Simulation summary

Task: estimate the the study of doping limits (r²SCAN+rVV10, against HSE06's band edges) result for CsTaW6S14 [P-6].
Answer: p-type doping limit above the valence-band top 1.28 eV, n-type doping limit below the conduction-band bottom 1.03 eV and lower doping limit 1.03 eV